{"formula": "Ca5MgTe4S2", "sg": "C2/m, #12", "xc": "r²SCAN", "remark": "doubtful: the cell and its end members may not have kept one structure", "mixing energy relative to Ca5MgS6 and Ca5MgTe6 in the C2/m structure [meV per atom]": 52.56}